Relaxed structures from a DFT study of interstitial O near the interface of SiO2 on Si0.75Ge0.25(001) strained to Si

They can include metastable forms and reference structures, such as a clean host or a free molecule. Learned potentials proposed many of the starting structures, and made any amorphous part.

A periodic cell (Ge20H6O70Si113, charge -1, net moment 1 μB), relaxed in HSE06:
209
Lattice="10.8886 0 0 0 10.8886 0 0.5327 0.1803 30.2467" pbc="T T T"
O 2.846 8.227 0.195
O 8.349 2.733 0.281
Si 4.505 4.151 0.617
Si 1.67 7.153 0.631
Si 3.977 9.342 0.643
Si 1.317 1.301 0.664
Si 7.295 1.571 0.783
Si 9.466 3.809 0.84
Si 7.508 7.416 0.801
Si 9.203 9.142 0.78
Si 2.871 5.445 1.814
Si 2.841 0.061 1.964
Si 8.352 5.546 1.991
Si 0.136 8.243 2.024
Si 5.62 8.232 1.96
Si 5.72 2.782 2.065
Si 8.34 10.877 2.127
Si 0.09 2.627 2.152
Si 4.233 1.426 3.319
Si 1.548 4.094 3.287
Si 4.232 6.801 3.257
Si 7.028 4.171 3.409
Si 9.727 6.83 3.395
Si 1.509 9.594 3.372
Si 6.887 9.578 3.42
Si 9.661 1.318 3.525
Si 2.901 2.787 4.702
Ge 0.18 5.422 4.748
Ge 5.554 5.468 4.744
Si 2.904 8.196 4.659
Si 8.321 8.209 4.719
Ge 5.527 0.046 4.787
Si 8.346 2.784 4.783
Ge 0.154 10.856 4.857
Ge 1.56 6.854 6.125
Ge 6.962 6.862 6.148
Si 4.179 9.523 6.144
Ge 1.547 1.431 6.159
Ge 6.953 1.435 6.169
Si 4.208 4.101 6.154
Si 9.694 4.085 6.179
Si 9.63 9.503 6.193
Si 5.564 2.778 7.542
Si 8.324 5.449 7.517
Si 2.885 5.466 7.539
Si 0.132 8.172 7.524
Si 5.56 8.215 7.531
Si 2.865 10.894 7.531
Si 8.306 10.907 7.543
Si 0.143 2.751 7.563
Si 4.202 1.404 8.866
Si 9.647 1.392 8.912
Si 1.527 4.094 8.893
Si 6.964 4.102 8.89
Si 9.663 6.815 8.875
Si 4.214 6.852 8.906
Si 1.49 9.533 8.878
Si 6.93 9.556 8.892
Si 8.303 8.18 10.213
Si 2.891 2.757 10.261
Si 8.302 2.761 10.286
Ge 11.009 5.426 10.268
Ge 5.581 5.454 10.279
Si 2.852 8.217 10.269
Ge 5.535 10.929 10.266
Ge 11.001 10.874 10.284
Si 9.6 9.491 11.638
Ge 1.537 1.387 11.667
Ge 6.895 1.432 11.707
Si 4.221 4.085 11.683
Si 9.653 4.082 11.691
Ge 1.513 6.815 11.676
Ge 6.977 6.85 11.686
Si 4.162 9.587 11.671
Si 11.032 2.732 13.028
Si 10.931 8.129 13.009
Si 5.544 8.25 12.98
Si 8.229 10.832 12.985
Si 2.911 5.444 13.058
Si 8.328 5.443 13.082
Si 2.854 10.917 13.125
Si 5.523 2.796 13.156
Si 9.613 1.304 14.243
Si 1.415 9.457 14.318
Si 1.542 4.066 14.385
Si 4.254 6.906 14.359
Si 6.867 9.534 14.411
Si 6.963 4.149 14.484
Si 9.627 6.817 14.482
Si 4.165 1.432 14.555
Si 10.876 10.758 15.593
Si 8.358 2.662 15.672
Si 2.796 8.173 15.698
Ge 11.078 5.425 15.78
Ge 5.748 5.75 15.821
Si 8.224 8.204 15.794
Si 2.978 2.974 15.938
Ge 5.565 10.921 15.883
O 1.016 0.852 16.398
Si 10.051 3.64 16.942
Si 4.175 4.606 17.048
Si 7.285 1.168 17.12
Si 1.789 6.583 17.105
Si 3.955 9.621 17.092
Si 9.377 9.74 17.062
O 2.267 2.641 17.432
Si 0.758 2.029 17.48
Ge 6.902 7.168 17.505
O 3.004 5.614 17.617
O 8.35 10.908 17.608
H 3.022 10.556 17.775
O 5.008 3.979 18.289
H 9.606 4.046 18.284
O 6.784 2.018 18.411
O 1.057 7.205 18.414
O 9.963 8.953 18.371
Si 5.312 8.563 18.626
O 11.111 1.337 18.833
Si 6.292 3.408 19.076
O 7.526 4.466 19.114
O 9.548 6.43 19.195
Si 10.595 7.678 19.157
Si 7.976 6.013 19.389
O 5.937 9.831 19.471
O 4.695 7.539 19.75
Si 10.826 1.278 20.424
O 5.787 3.126 20.558
O 11.011 8.168 20.631
O 9.247 1.186 20.815
O 4.618 0.804 20.924
O 0.553 2.623 21.03
O 7.688 6.283 20.964
Si 5.59 10.411 20.956
O 0.631 10.797 20.952
O 3.18 2.967 21.107
Si 4.636 2.355 21.391
Si 4.487 7.682 21.362
Si 10.893 9.454 21.609
O 6.976 10.858 21.622
O 1.535 4.924 21.718
O 2.979 7.224 21.695
O 4.804 9.229 21.743
Si 1.771 3.308 21.843
Si 8.529 0.224 21.93
O 9.311 9.696 21.863
O 5.498 6.754 22.19
Si 6.961 6.122 22.418
Si 2.281 6.062 22.59
O 5.088 2.538 22.918
O 6.836 4.58 22.889
O 0.78 9.189 22.985
O 1.856 2.742 23.33
O 8.674 0.856 23.392
O 3.448 5.299 23.385
O 7.728 6.962 23.561
O 1.278 6.726 23.653
Si 6.064 3.474 23.808
H 1.1 2.493 23.897
Si 0.65 8.112 24.184
O 9.994 7.86 24.487
O 7.079 2.514 24.573
Si 7.9 1.143 24.797
O 5.19 4.235 24.927
Si 3.848 5.12 24.929
Si 8.577 7.259 24.913
O 6.911 10.757 25.085
O 10.932 1.972 25.171
O 4.171 6.569 25.546
O 1.399 8.645 25.488
O 2.627 4.437 25.704
O 8.77 5.871 25.712
O 7.886 8.384 25.849
O 8.869 1.291 26.034
O 5.367 8.833 26.07
Si 6.81 9.554 26.157
H 2.923 10.513 26.225
Si 10.189 2.177 26.66
Si 4.555 7.596 26.719
Si 2.172 9.356 26.72
O 0.783 2.977 27.027
O 9.284 3.565 26.993
Si 2.15 3.734 27.071
Si 9.091 5.143 27.13
O 3.205 8.242 27.34
O 3.336 2.731 27.521
O 5.596 4.127 27.687
O 6.971 10.161 27.661
O 10.41 5.901 27.758
O 5.468 6.796 27.806
O 1.118 9.832 27.843
O 10.383 1.08 27.924
O 5.484 1.447 28.002
O 7.807 5.478 28.087
Si 4.753 2.86 28.239
O 2.016 4.928 28.177
Si 6.222 5.466 28.354
Si 6.236 0.222 28.735
Si 11.04 10.773 28.738
Si 0.691 5.573 28.827
O 9.955 9.782 29.464
O 1.259 6.872 29.621
H 7.774 7.376 29.611
O 5.162 10.209 29.561
O 7.284 0.896 29.76
O 4.535 3.17 29.824
O 10.913 4.543 29.877
O 0.99 0.422 30.028
H 2.474 2.445 30.002
O 5.938 5.379 29.967

A periodic cell (Ge20H6O70Si113, charge -1, net moment 1 μB), relaxed in HSE06:
209
Lattice="10.8886 0 0 0 10.8886 0 0.5327 0.1803 30.2467" pbc="T T T"
O 2.832 8.195 0.21
O 8.142 2.869 0.423
Si 1.249 1.216 0.61
Si 4.429 4.14 0.608
Si 1.664 7.103 0.61
Si 3.943 9.324 0.662
Si 7.205 1.587 0.819
Si 7.453 7.387 0.819
Si 9.142 9.109 0.77
Si 9.382 3.844 0.864
Si 2.839 5.433 1.845
Si 2.792 0.048 1.961
Si 0.091 8.2 1.982
Si 5.582 8.219 1.978
Si 0.04 2.597 2.084
Si 5.625 2.771 2.085
Si 8.303 5.556 2.052
Si 8.3 10.872 2.102
Si 4.163 1.411 3.337
Si 1.493 4.058 3.269
Si 4.2 6.79 3.278
Si 1.461 9.559 3.346
Si 6.962 4.156 3.418
Si 9.696 6.836 3.415
Si 6.859 9.577 3.418
Si 9.627 1.311 3.499
Si 2.843 2.775 4.712
Ge 0.145 5.403 4.742
Si 2.863 8.187 4.659
Si 8.293 8.218 4.731
Ge 5.491 0.04 4.784
Si 8.307 2.771 4.77
Ge 5.516 5.461 4.765
Ge 0.116 10.841 4.834
Ge 1.529 6.836 6.123
Si 4.148 9.513 6.143
Ge 1.503 1.409 6.158
Ge 6.924 1.424 6.167
Si 4.167 4.09 6.16
Si 9.657 4.071 6.173
Ge 6.937 6.857 6.152
Si 9.604 9.506 6.199
Si 5.539 2.773 7.541
Si 8.302 5.444 7.516
Si 2.858 5.46 7.547
Si 5.535 8.211 7.532
Si 10.998 8.166 7.522
Si 2.839 10.887 7.531
Si 8.282 10.906 7.549
Si 10.999 2.74 7.561
Si 4.18 1.397 8.865
Si 9.624 1.388 8.919
Si 1.502 4.083 8.893
Si 6.943 4.098 8.89
Si 4.195 6.847 8.909
Si 9.645 6.809 8.875
Si 1.472 9.524 8.88
Si 6.909 9.551 8.894
Si 8.29 8.178 10.213
Si 2.877 2.755 10.262
Si 8.287 2.765 10.29
Ge 10.995 5.422 10.268
Ge 5.568 5.454 10.283
Si 2.842 8.216 10.273
Ge 5.518 10.928 10.267
Ge 10.988 10.872 10.286
Si 9.591 9.486 11.64
Ge 1.528 1.384 11.67
Ge 6.883 1.433 11.705
Si 4.212 4.083 11.686
Si 9.645 4.082 11.697
Ge 1.506 6.808 11.674
Ge 6.97 6.849 11.69
Si 4.156 9.585 11.676
Si 11.031 2.736 13.034
Si 10.931 8.124 13.007
Si 5.547 8.256 12.986
Si 8.222 10.837 12.98
Si 2.908 5.446 13.062
Si 8.328 5.448 13.089
Si 2.852 10.92 13.13
Si 5.524 2.801 13.158
Si 9.608 1.304 14.239
Si 1.417 9.451 14.316
Si 1.546 4.069 14.395
Si 4.261 6.907 14.36
Si 6.873 9.543 14.417
Si 6.968 4.152 14.491
Si 9.636 6.818 14.49
Si 4.171 1.437 14.555
Si 10.889 10.768 15.582
Si 8.372 2.668 15.679
Si 2.808 8.178 15.698
Ge 11.086 5.428 15.798
Ge 5.764 5.764 15.827
Si 8.255 8.23 15.794
Si 3.001 2.984 15.939
Ge 5.575 10.936 15.891
O 1.052 0.888 16.326
Si 10.071 3.633 16.96
Si 7.298 1.185 17.132
Si 4.195 4.618 17.056
Si 1.808 6.592 17.11
Si 3.965 9.63 17.094
Si 9.405 9.767 17.078
O 2.297 2.638 17.436
Si 0.791 2.017 17.458
Ge 6.931 7.194 17.495
O 3.018 5.62 17.628
O 8.365 10.925 17.62
H 3.03 10.558 17.784
O 5.026 3.996 18.305
H 9.63 4.021 18.309
O 6.81 2.046 18.425
O 1.093 7.237 18.417
O 9.99 8.982 18.39
Si 5.349 8.591 18.617
O 11.174 1.249 18.785
Si 6.324 3.443 19.081
O 7.554 4.507 19.11
O 9.589 6.454 19.19
Si 10.633 7.706 19.166
Si 8.013 6.053 19.38
O 5.978 9.865 19.452
O 4.755 7.569 19.757
Si 10.935 1.26 20.385
O 5.844 3.18 20.576
O 11.058 8.184 20.644
O 9.36 1.199 20.793
O 0.706 2.626 20.892
Si 5.682 10.436 20.948
O 4.717 0.834 20.956
O 7.739 6.339 20.958
O 0.736 10.8 20.971
O 3.277 2.973 21.252
Si 4.749 2.376 21.446
Si 4.565 7.717 21.367
O 1.614 4.979 21.63
Si 10.984 9.464 21.637
O 7.086 10.871 21.585
O 3.055 7.276 21.712
Si 1.806 3.364 21.809
O 4.911 9.255 21.752
Si 8.629 0.262 21.917
O 9.412 9.736 21.915
O 5.547 6.761 22.197
Si 7.034 6.185 22.422
Si 2.358 6.082 22.553
O 6.955 4.645 22.91
O 5.285 2.527 22.955
O 0.876 9.172 23.007
O 1.532 2.829 23.296
O 3.497 5.242 23.33
O 8.749 0.949 23.352
O 7.768 7.081 23.546
O 1.374 6.703 23.655
Si 6.219 3.522 23.833
H 1.844 3.277 24.086
Si 0.742 8.086 24.202
O 10.088 7.808 24.476
O 7.266 2.637 24.647
Si 8.104 1.266 24.806
O 5.272 4.251 24.912
Si 3.915 5.102 24.879
Si 8.621 7.35 24.905
O 7.087 10.926 25.185
O 4.21 6.56 25.476
O 1.482 8.588 25.522
O 2.676 4.33 25.575
O 8.656 5.983 25.744
O 8.039 8.551 25.819
O 9.257 1.444 25.871
O 5.507 8.829 25.957
Si 6.901 9.645 26.156
O 0.804 2.678 26.432
H 2.78 10.518 26.464
Si 4.695 7.589 26.621
Si 2.207 9.219 26.832
Si 2.034 3.577 26.872
O 9.469 3.728 26.861
Si 10.206 2.166 27.014
Si 9.066 5.227 27.122
O 3.379 8.194 27.306
O 10.842 0.556 27.498
O 3.226 2.679 27.49
O 5.475 4.107 27.67
O 5.59 6.771 27.696
O 6.939 10.198 27.685
O 10.296 6.089 27.8
O 5.379 1.436 28.023
O 1.673 4.716 27.957
O 7.775 5.343 28.113
O 1.223 9.329 28.102
Si 4.631 2.845 28.237
Si 6.192 5.407 28.332
O 9.931 2.138 28.637
Si 11.143 10.48 28.719
Si 6.169 0.235 28.76
Si 0.582 5.563 28.779
O 9.897 9.695 29.44
O 1.411 6.728 29.539
H 7.721 7.311 29.634
O 5.125 10.185 29.575
O 7.197 0.94 29.777
O 4.397 3.184 29.812
H 2.367 2.331 29.895
O 10.761 4.633 29.882
O 5.849 5.36 29.933
O 0.992 0.245 30.024

A periodic cell (Ge20H6O70Si113, charge -2), relaxed in HSE06:
209
Lattice="10.8886 0 0 0 10.8886 0 0.5327 0.1803 30.2467" pbc="T T T"
O 2.88 8.242 0.191
O 8.362 2.756 0.284
Si 4.488 4.172 0.582
Si 1.713 7.15 0.591
Si 4.002 9.372 0.623
Si 1.324 1.29 0.669
Si 9.216 9.147 0.732
Si 7.303 1.588 0.75
Si 9.469 3.834 0.844
Si 7.513 7.422 0.776
Si 2.881 5.455 1.818
Si 5.632 8.243 1.943
Si 2.86 0.072 1.966
Si 5.724 2.805 2.03
Si 8.345 5.561 1.995
Si 0.145 8.235 1.973
Si 0.095 2.636 2.143
Si 8.348 10.884 2.091
Si 4.242 6.815 3.249
Si 4.247 1.447 3.305
Si 1.549 4.104 3.282
Si 1.509 9.589 3.343
Si 7.02 4.179 3.4
Si 9.736 6.844 3.377
Si 6.901 9.589 3.399
Si 9.659 1.322 3.505
Si 2.901 8.202 4.645
Si 2.903 2.795 4.693
Ge 0.176 5.43 4.739
Ge 5.55 5.475 4.739
Si 8.328 8.22 4.706
Ge 5.534 0.055 4.769
Si 8.341 2.786 4.769
Ge 0.15 10.852 4.835
Ge 1.541 1.432 6.14
Ge 1.556 6.862 6.117
Ge 6.963 6.871 6.136
Si 4.177 9.533 6.128
Ge 6.95 1.441 6.164
Si 4.202 4.11 6.151
Si 9.686 4.09 6.167
Si 9.628 9.512 6.187
Si 0.135 2.751 7.55
Si 5.556 2.783 7.538
Si 2.875 5.471 7.536
Si 8.316 5.453 7.509
Si 5.552 8.22 7.519
Si 11.013 8.176 7.519
Si 2.857 10.898 7.52
Si 8.3 10.911 7.539
Si 4.188 1.407 8.86
Si 9.638 1.397 8.908
Si 1.514 4.096 8.887
Si 6.953 4.108 8.887
Si 9.652 6.818 8.871
Si 4.205 6.858 8.901
Si 1.481 9.538 8.873
Si 6.918 9.56 8.886
Si 8.287 8.181 10.209
Si 2.873 2.757 10.259
Si 8.288 2.764 10.284
Ge 10.993 5.425 10.265
Ge 5.565 5.457 10.28
Si 2.84 8.22 10.266
Ge 5.517 10.93 10.262
Ge 10.986 10.875 10.283
Si 9.578 9.492 11.637
Ge 1.515 1.391 11.671
Ge 6.876 1.435 11.703
Si 4.203 4.084 11.683
Si 9.635 4.085 11.694
Ge 1.496 6.816 11.672
Ge 6.96 6.854 11.689
Si 4.145 9.591 11.672
Si 11.003 2.728 13.036
Si 10.907 8.124 13.006
Si 5.526 8.256 12.985
Si 8.201 10.831 12.985
Si 2.887 5.44 13.057
Si 8.307 5.443 13.088
Si 2.832 10.919 13.128
Si 5.505 2.794 13.159
Si 9.573 1.302 14.254
Si 1.382 9.458 14.315
Si 1.513 4.065 14.388
Si 4.234 6.901 14.352
Si 6.843 9.541 14.425
Si 6.941 4.147 14.492
Si 9.604 6.82 14.49
Si 4.145 1.43 14.561
Si 10.847 10.761 15.6
Si 8.322 2.654 15.697
Si 2.764 8.165 15.678
Ge 11.042 5.412 15.791
Ge 5.731 5.756 15.822
Si 8.206 8.213 15.804
Si 2.955 2.975 15.936
Ge 5.534 10.92 15.909
O 1.001 0.884 16.35
Si 10.022 3.626 16.966
Si 4.153 4.61 17.041
Si 1.76 6.582 17.095
Si 3.917 9.594 17.088
Si 9.352 9.751 17.088
Si 7.241 1.178 17.173
O 2.25 2.64 17.431
Si 0.745 2.015 17.487
Ge 6.887 7.164 17.513
O 2.977 5.617 17.602
O 8.316 10.913 17.626
H 2.975 10.525 17.765
O 4.98 3.982 18.278
H 9.549 4.032 18.299
O 1.036 7.22 18.395
O 9.932 8.946 18.383
O 6.741 2.028 18.464
Si 5.267 8.536 18.631
O 11.124 1.266 18.81
Si 6.216 3.409 19.14
O 9.537 6.402 19.147
O 7.454 4.471 19.197
Si 10.571 7.664 19.16
Si 7.964 6.012 19.409
O 5.828 9.834 19.453
O 4.694 7.476 19.737
Si 10.825 1.195 20.412
O 5.617 3.146 20.584
O 10.983 8.122 20.636
O 9.247 1.062 20.74
O 0.664 10.727 20.934
O 0.568 2.543 20.998
O 7.741 6.366 20.971
Si 5.586 10.346 20.994
O 4.663 0.768 21.066
Si 4.489 7.598 21.36
O 3.134 2.795 21.529
Si 4.657 2.303 21.587
Si 10.92 9.406 21.637
O 7.028 10.671 21.567
O 2.995 7.084 21.671
O 4.771 9.15 21.734
O 1.501 4.815 21.835
Si 8.539 0.185 21.962
Si 1.639 3.189 22.032
O 9.369 9.666 21.963
O 5.531 6.697 22.175
Si 7.02 6.131 22.43
Si 2.33 5.95 22.635
O 6.985 4.572 22.819
O 5.327 2.485 23.027
O 0.879 9.099 22.961
O 8.618 0.958 23.306
O 3.532 5.183 23.368
O 1.4 2.664 23.513
O 7.725 6.983 23.602
O 1.415 6.674 23.738
Si 6.323 3.479 23.858
H 0.564 2.418 23.974
Si 0.718 8.055 24.188
O 10.058 7.764 24.415
O 7.39 2.657 24.661
O 5.408 4.325 24.896
Si 4.011 5.112 24.906
Si 8.634 7.248 24.929
Si 8.37 1.337 24.977
O 10.037 1.838 25.025
O 7.349 10.803 25.11
O 4.254 6.622 25.432
O 1.384 8.649 25.511
O 2.844 4.386 25.711
O 8.808 5.853 25.726
O 8.038 8.37 25.921
O 5.55 8.877 25.897
Si 7.002 9.622 26.112
H 2.855 10.605 26.127
O 0.831 2.77 26.519
Si 4.687 7.684 26.565
O 8.51 1.476 26.653
Si 10.072 2.168 26.675
Si 2.22 9.403 26.674
Si 2.084 3.611 26.904
O 9.545 3.702 27.197
Si 9.099 5.213 27.188
O 3.358 8.358 27.207
O 3.232 2.667 27.58
O 5.454 4.166 27.664
O 5.508 6.848 27.706
O 6.948 10.117 27.676
O 10.595 1.115 27.933
O 10.295 6.114 27.89
O 1.235 9.8 27.892
O 5.455 1.472 27.998
O 1.769 4.799 27.985
O 7.742 5.442 28.071
Si 4.675 2.859 28.225
Si 6.158 5.486 28.291
Si 6.258 0.255 28.686
Si 11.126 10.76 28.736
Si 0.645 5.595 28.786
O 9.994 9.774 29.422
O 1.415 6.821 29.538
H 7.766 7.347 29.595
O 5.184 10.266 29.572
O 7.295 0.925 29.735
O 4.503 3.174 29.826
O 10.921 4.618 29.923
O 5.857 5.427 29.913
H 2.439 2.421 29.969
O 1.014 0.346 30.103

A periodic cell (Ge20H6O70Si113, charge -2), relaxed in HSE06:
209
Lattice="10.8886 0 0 0 10.8886 0 0.5327 0.1803 30.2467" pbc="T T T"
O 2.846 8.213 0.197
O 8.34 2.722 0.285
Si 1.311 1.282 0.638
Si 4.51 4.132 0.588
Si 1.666 7.137 0.615
Si 3.972 9.332 0.637
Si 9.208 9.138 0.748
Si 7.29 1.557 0.78
Si 9.458 3.8 0.83
Si 7.509 7.41 0.784
Si 2.875 5.429 1.794
Si 5.621 8.22 1.949
Si 2.832 0.051 1.956
Si 8.344 5.538 1.982
Si 0.132 8.232 2.007
Si 0.089 2.613 2.133
Si 5.711 2.768 2.056
Si 8.344 10.863 2.115
Si 4.231 6.788 3.243
Si 4.228 1.411 3.311
Si 1.548 4.081 3.269
Si 7.02 4.16 3.398
Si 9.723 6.821 3.382
Si 1.503 9.58 3.361
Si 6.889 9.566 3.408
Si 9.662 1.307 3.512
Si 2.901 8.183 4.646
Si 2.896 2.775 4.692
Ge 0.178 5.41 4.732
Ge 5.549 5.457 4.736
Si 8.319 8.197 4.712
Ge 5.525 0.032 4.776
Si 8.343 2.773 4.77
Ge 0.15 10.843 4.849
Si 4.203 4.089 6.146
Ge 1.556 6.841 6.114
Ge 6.958 6.85 6.141
Si 4.177 9.51 6.135
Ge 1.543 1.419 6.151
Ge 6.951 1.423 6.159
Si 9.691 4.074 6.167
Si 9.627 9.492 6.187
Si 5.561 2.766 7.534
Si 8.322 5.437 7.509
Si 2.881 5.454 7.532
Si 5.556 8.203 7.525
Si 11.017 8.159 7.517
Si 2.863 10.882 7.523
Si 8.302 10.895 7.537
Si 0.139 2.739 7.556
Si 4.199 1.391 8.86
Si 9.643 1.381 8.906
Si 1.522 4.083 8.889
Si 6.96 4.09 8.884
Si 4.209 6.84 8.901
Si 9.66 6.803 8.87
Si 1.487 9.52 8.872
Si 6.926 9.545 8.887
Si 8.3 8.169 10.209
Si 2.887 2.745 10.256
Si 8.297 2.749 10.282
Ge 5.577 5.442 10.275
Ge 11.005 5.415 10.265
Si 2.848 8.205 10.265
Ge 5.531 10.917 10.263
Ge 10.997 10.862 10.279
Si 9.595 9.48 11.635
Ge 1.532 1.376 11.664
Ge 6.89 1.421 11.706
Si 4.217 4.073 11.68
Si 9.648 4.07 11.689
Ge 1.508 6.804 11.676
Ge 6.972 6.838 11.684
Si 4.158 9.575 11.668
Si 11.026 2.72 13.027
Si 10.926 8.119 13.01
Si 5.54 8.24 12.979
Si 8.226 10.821 12.985
Si 2.906 5.43 13.057
Si 8.323 5.431 13.082
Si 2.849 10.906 13.123
Si 5.518 2.785 13.156
Si 9.608 1.293 14.246
Si 1.409 9.449 14.32
Si 1.536 4.053 14.385
Si 4.251 6.893 14.356
Si 6.863 9.523 14.411
Si 6.958 4.138 14.486
Si 9.622 6.807 14.483
Si 4.157 1.421 14.556
Si 10.87 10.75 15.602
Si 8.355 2.652 15.677
Si 2.792 8.161 15.693
Ge 11.071 5.41 15.78
Ge 5.744 5.74 15.82
Si 8.217 8.191 15.796
Si 2.965 2.958 15.945
Ge 5.56 10.911 15.883
O 1.004 0.847 16.405
Si 10.051 3.626 16.951
Si 4.17 4.591 17.044
Si 7.277 1.16 17.128
Si 1.783 6.573 17.104
Si 3.952 9.607 17.089
Si 9.371 9.727 17.067
O 2.258 2.626 17.434
Si 0.748 2.009 17.512
Ge 6.899 7.152 17.51
O 3.001 5.604 17.604
O 8.341 10.896 17.599
H 3.013 10.547 17.755
O 5.014 3.964 18.27
H 9.593 4.051 18.28
O 6.778 2.009 18.414
O 1.051 7.202 18.402
O 9.956 8.936 18.366
Si 5.308 8.553 18.629
O 11.081 1.314 18.845
Si 6.285 3.399 19.088
O 7.524 4.455 19.098
O 9.547 6.421 19.187
Si 10.596 7.67 19.168
Si 7.981 5.995 19.4
O 5.943 9.824 19.446
O 4.688 7.533 19.743
Si 10.855 1.292 20.469
O 5.774 3.139 20.562
O 11.017 8.165 20.629
O 4.649 0.806 20.885
O 9.276 1.189 20.873
Si 5.61 10.414 20.94
O 0.654 10.784 20.945
O 0.61 2.632 21.002
O 7.694 6.26 20.967
O 3.18 2.95 21.149
Si 4.624 2.348 21.405
Si 4.482 7.687 21.365
Si 10.916 9.453 21.619
O 7.009 10.831 21.585
O 1.573 4.93 21.668
O 2.98 7.239 21.701
O 4.813 9.236 21.72
O 9.336 9.685 21.877
Si 8.547 0.212 21.968
Si 1.77 3.293 21.974
O 5.514 6.77 22.174
Si 6.96 6.117 22.428
Si 2.287 6.04 22.574
O 5.156 2.474 22.913
O 6.818 4.585 22.905
O 0.813 9.17 22.983
O 8.629 0.788 23.444
O 1.744 2.85 23.445
O 3.486 5.327 23.373
O 1.29 6.707 23.649
O 7.738 6.971 23.552
Si 6.079 3.443 23.817
Si 0.671 8.091 24.179
O 10.009 7.861 24.478
H 0.632 2.303 24.553
O 7.128 2.535 24.59
Si 7.911 1.143 24.861
O 5.163 4.165 24.926
Si 3.858 5.104 24.911
Si 8.588 7.274 24.903
O 10.752 1.881 25.012
O 6.859 10.784 25.12
O 4.273 6.545 25.516
O 1.415 8.613 25.493
O 2.634 4.519 25.745
O 8.763 5.894 25.714
O 7.897 8.408 25.828
O 5.375 8.826 26.094
O 8.776 1.262 26.173
Si 6.811 9.562 26.161
H 2.953 10.457 26.266
Si 10.228 2.145 26.531
Si 4.594 7.557 26.709
Si 2.199 9.291 26.732
O 9.313 3.555 26.917
O 0.78 2.991 27.016
Si 2.142 3.729 27.053
Si 9.118 5.115 27.094
O 3.225 8.159 27.335
O 3.347 2.727 27.485
O 5.629 4.101 27.683
O 10.434 5.882 27.737
O 6.976 10.122 27.688
O 10.497 1.03 27.826
O 5.511 6.771 27.809
O 1.166 9.733 27.892
O 5.481 1.426 27.997
O 7.848 5.44 28.092
Si 4.757 2.846 28.208
O 2.04 4.89 28.218
Si 6.263 5.436 28.341
Si 6.238 0.207 28.727
Si 11.073 10.742 28.694
Si 0.702 5.546 28.811
O 9.956 9.783 29.441
O 1.253 6.854 29.619
H 7.769 7.359 29.597
O 5.155 10.207 29.568
O 7.273 0.88 29.77
O 4.534 3.154 29.802
O 10.902 4.545 29.881
O 0.989 0.392 30.022
H 2.477 2.425 29.983
O 5.966 5.35 29.961
